First-principles data

[PBEsol+DMFT] Hf2FeIn in P4/mmm, #123, Co atom occupying a Fe lattice site, 12.5% Co: max. long-lived d moment (PM state) = 0.599 Bohr magnetons, largest instantaneous d-shell moment m_inst = 1.708 Bohr magnetons
[PBEsol+DMFT] wolframite-type nickel(II) molybdate(001), 7.3 Å film (remark: not the ground state): max. long-lived d moment (PM state) = 1.824 Bohr magnetons, largest instantaneous d-shell moment m_inst = 1.880 Bohr magnetons
[PBEsol+DMFT] Ti4AlN3 MAX phase: max. long-lived d moment (PM state) = 0.085 Bohr magnetons, largest instantaneous d-shell moment m_inst = 1.537 Bohr magnetons
[PBEsol+DMFT] MnNiSe2 in P-3m1, #164: max. long-lived d moment (PM state) = 4.226 Bohr magnetons, largest instantaneous d-shell moment m_inst = 4.301 Bohr magnetons
[PBEsol+DMFT] Y2RhNiAl, (100) surface slab, about 8 Å thick (on the ordered crystal's own axes): max. long-lived d moment (PM state) = 0.058 Bohr magnetons, largest instantaneous d-shell moment m_inst = 1.171 Bohr magnetons, mass enhancement m*/m = 1.074
[PBEsol+DMFT] IrRhAl4, (010) surface slab, about 7 Å thick (on the ordered crystal's own axes): max. long-lived d moment (PM state) = 0.049 Bohr magnetons, largest instantaneous d-shell moment m_inst = 1.123 Bohr magnetons, mass enhancement m*/m = 1.019
[PBEsol+DMFT] LiCrSe2, (11-20) film, about 7 Å thick ({110} on the underlying cubic axes): max. long-lived d moment (PM state) = 3.244 Bohr magnetons, largest instantaneous d-shell moment m_inst = 3.461 Bohr magnetons
[PBEsol+DMFT] Co2Pt2Cu(110) in Imm2, #44, 4.3 Å film: max. long-lived d moment (PM state) = 1.576 Bohr magnetons, largest instantaneous d-shell moment m_inst = 1.888 Bohr magnetons, mass enhancement m*/m = 3.993
[PBEsol+DMFT] LaRhSn in P31m, #157, Bi atom occupying a Sn lattice site, 1 in 9: max. long-lived d moment (PM state) = 0.056 Bohr magnetons, largest instantaneous d-shell moment m_inst = 1.179 Bohr magnetons
[PBEsol+DMFT] Mn3Co2Te6 in R-3: max. long-lived d moment (PM state) = 3.294 Bohr magnetons, largest instantaneous d-shell moment m_inst = 3.488 Bohr magnetons
[PBEsol+DMFT] Heusler MnCo2Ge, Ga atom occupying a Ge lattice site, 1 in 8: max. long-lived d moment (PM state) = 3.398 Bohr magnetons, largest instantaneous d-shell moment m_inst = 3.580 Bohr magnetons
[PBEsol+DMFT] V5Se2S2 in C2/m: max. long-lived d moment (PM state) = 0.313 Bohr magnetons, largest instantaneous d-shell moment m_inst = 1.901 Bohr magnetons, mass enhancement m*/m = 1.359
[PBEsol+DMFT] PtPd3Ni4 in I4/mmm, #139: max. long-lived d moment (PM state) = 0.531 Bohr magnetons, largest instantaneous d-shell moment m_inst = 1.062 Bohr magnetons, mass enhancement m*/m = 2.228
[PBEsol+DMFT] Ru3CoAl4 in P4/mmm, #123, neutral Al vacancy (8-fold site), 32-atom cell: max. long-lived d moment (PM state) = 0.214 Bohr magnetons, largest instantaneous d-shell moment m_inst = 1.442 Bohr magnetons
[PBEsol+DMFT] tau-manganese aluminum in P4/mmm, #123: max. long-lived d moment (PM state) = 2.502 Bohr magnetons, largest instantaneous d-shell moment m_inst = 2.923 Bohr magnetons
[PBEsol+DMFT] Ti2MoMn3 in P4/mmm, (110) surface, 6.2 Å film: max. long-lived d moment (PM state) = 1.568 Bohr magnetons, largest instantaneous d-shell moment m_inst = 2.462 Bohr magnetons, mass enhancement m*/m = 2.004
[PBEsol+DMFT] Mn2Te3(10-11) in P6_3/mcm, #193, 8.1 Å film: max. long-lived d moment (PM state) = 3.646 Bohr magnetons, largest instantaneous d-shell moment m_inst = 3.779 Bohr magnetons
[PBEsol+DMFT] cryolite-type trisodium hexafluoroferrate, Zn atom occupying a Fe lattice site, 1 in 4: max. long-lived d moment (PM state) = 4.778 Bohr magnetons, largest instantaneous d-shell moment m_inst = 4.798 Bohr magnetons
[PBEsol+DMFT] LaFe2 in Fd-3m: max. long-lived d moment (PM state) = 1.441 Bohr magnetons, largest instantaneous d-shell moment m_inst = 2.211 Bohr magnetons
[PBEsol+DMFT] MnFe4Ni15 in P4/mmm, #123, Cu atom occupying a Fe lattice site (site 2 of 2), 25% Cu: max. long-lived d moment (PM state) = 3.493 Bohr magnetons, largest instantaneous d-shell moment m_inst = 3.660 Bohr magnetons
[PBEsol+DMFT] La2CrFeB8 in Amm2, #38: max. long-lived d moment (PM state) = 1.430 Bohr magnetons, largest instantaneous d-shell moment m_inst = 2.316 Bohr magnetons
[PBEsol+DMFT] τ-Co20Al3B6: max. long-lived d moment (PM state) = 0.556 Bohr magnetons, largest instantaneous d-shell moment m_inst = 1.516 Bohr magnetons
[PBEsol+DMFT] FeAl in Pm-3m, Hg substituting for Al, 25% Hg: max. long-lived d moment (PM state) = 1.170 Bohr magnetons, largest instantaneous d-shell moment m_inst = 2.016 Bohr magnetons
[PBEsol+DMFT] Fe2Co3Ge in P-3m1: max. long-lived d moment (PM state) = 2.499 Bohr magnetons, largest instantaneous d-shell moment m_inst = 2.725 Bohr magnetons
[PBEsol+DMFT] Mg2ZrRh in F-43m, neutral Mg vacancy (next to 4 Mg and 4 Zr), 32-atom cell: max. long-lived d moment (PM state) = 0.046 Bohr magnetons, largest instantaneous d-shell moment m_inst = 1.155 Bohr magnetons
[PBEsol+DMFT] Ti4N in Pm-3m, #221: max. long-lived d moment (PM state) = 0.359 Bohr magnetons, largest instantaneous d-shell moment m_inst = 1.716 Bohr magnetons
[PBEsol+DMFT] Ti2CO(110) in I4_1/amd, #141, 7.5 Å film: max. long-lived d moment (PM state) = 0.173 Bohr magnetons, largest instantaneous d-shell moment m_inst = 1.551 Bohr magnetons, mass enhancement m*/m = 1.227
[PBEsol+DMFT] CoNi2InSb(11-20) in P-6m2, #187, 4.1 Å film: max. long-lived d moment (PM state) = 0.607 Bohr magnetons, largest instantaneous d-shell moment m_inst = 1.509 Bohr magnetons, mass enhancement m*/m = 1.757
[PBEsol+DMFT] TlCoCl3 (thallium cobalt trichloride) in P6_3/mmc, #194: max. long-lived d moment (PM state) = 2.868 Bohr magnetons, largest instantaneous d-shell moment m_inst = 2.893 Bohr magnetons
[PBEsol+DMFT] Ni4Pd in Immm, #71: max. long-lived d moment (PM state) = 0.432 Bohr magnetons, largest instantaneous d-shell moment m_inst = 1.050 Bohr magnetons, mass enhancement m*/m = 2.551
[PBEsol+DMFT] Co3NiGe8 in C2, #5, neutral Co vacancy (site 3 of 3), 36-atom cell: max. long-lived d moment (PM state) = 0.090 Bohr magnetons, largest instantaneous d-shell moment m_inst = 1.357 Bohr magnetons
[PBEsol+DMFT] MnSb2 (manganese diantimonide) in Pa-3, #205: max. long-lived d moment (PM state) = 3.156 Bohr magnetons, largest instantaneous d-shell moment m_inst = 3.354 Bohr magnetons